Computed values

Calculations on a neutral O interstitial in Al2Ti2GeO9 (space group C2/m) (56-atom supercell, elemental reference states) with DFT (PBEsol) (remark: doubtful: the cell isn't fully relaxed) yield a defect formation enthalpy ΔHf of 1.3 eV.
Calculations on a neutral Al vacancy (site 5 of 5) in Al5As2Sb3 (space group Cm) (70-atom cell, from the pure elements) with r²SCAN+D3(BJ) (remark: doubtful: it includes the strain energy of another functional's geometry) yield a defect formation enthalpy ΔHf of 3.4 eV.
Calculations on a neutral Se vacancy (3-fold site) in Ta2SnSe4 (space group Cm) (35-atom cell, from the pure elements) with DFT (r2SCAN) yield a defect formation enthalpy ΔHf of 2.3 eV.
Calculations on a neutral vacancy on the S sublattice (site 3 of 3) in Cd2Zn4S3Se3 (space group P3m1) (48-atom supercell, elemental reference states) with hybrid DFT (HSE06) yield a defect formation enthalpy ΔHf of 3.9 eV.
Calculations on a neutral Bi vacancy in La4BiAs2Te (space group P2/m) (32-atom cell, from the pure elements) with DFT (r2SCAN) yield a defect formation enthalpy ΔHf of 3.2 eV.
Calculations on a neutral vacancy on the Se sublattice (site 5 of 7) in InGa7TeSe7 (space group P1) (32-atom supercell, elemental reference states) with PET-OMat-S+D3(BJ) (machine-learned potential) yield a defect formation enthalpy ΔHf of 3.0 eV.
Calculations on neutral Sc on the Zn site in ScCuZnAl (space group F-43m) (32-atom supercell, elemental reference states) with MS-B86bl (remark: doubtful: it includes the strain energy of another functional's geometry) yield a defect formation enthalpy ΔHf of 1.8 eV.
Calculations on a neutral Rh vacancy in ZrIrRhIn (space group I-4m2) (32-atom cell, from the pure elements) with DFT (PBEsol) yield a defect formation enthalpy ΔHf of 1.8 eV.